{"formula": "SnCd₂SiAs₄", "sg": "I4̄2m", "case": "Ga at the Cd position, 1 out of 8", "xc": "GGA-PBEsol", "density of states within about 0.4 eV of the Fermi energy [states/eV per atom]": 0.150}
{"formula": "Mg₂Pt₃Al intermetallic", "sg": "Cmmm", "xc": "GGA-PBEsol", "density of states within about 0.4 eV of the Fermi energy [states/eV per atom]": 0.233}
{"formula": "Mg₃YLu₃Co₂ intermetallic", "sg": "Pm", "xc": "OFR2", "density of states within about 0.4 eV of the Fermi energy [states/eV per atom]": 0.856}
{"formula": "CsCl-type RuSi", "case": "Na at the Si position, 1 out of 16", "xc": "optB88-vdW", "remark": "doubtful", "density of states within about 0.4 eV of the Fermi energy [states/eV per atom]": 0.241}
{"formula": "tantalum molybdenum nitride TaMo₇N₈", "sg": "Cm", "xc": "r²SCAN", "density of states within about 0.4 eV of the Fermi energy [states/eV per atom]": 0.398}
{"formula": "hafnium titanium carbide Hf₂TiC₃", "sg": "P3̄m1", "case": "B at the C position (site 3 of 4), 1 out of 24", "xc": "HSE06", "density of states within about 0.4 eV of the Fermi energy [states/eV per atom]": 0.119}
{"formula": "NiCu2Al", "sg": "Cm", "case": "neutral Al vacancy, 36-atom cell", "xc": "LDA", "density of states within about 0.4 eV of the Fermi energy [states/eV per atom]": 0.550}
{"formula": "fcc Pd", "xc": "LDA", "density of states within about 0.4 eV of the Fermi energy [states/eV per atom]": 1.798}